Ru(0001) with Pt in a quarter of its top layer / r2SCAN+rVV10 (remark: the added element's arrangement is assumed) / d-band centre of top-layer Pt relative to the Fermi level: -3.02 eV / d-band centre of top-layer Ru relative to the Fermi level: -1.58 eV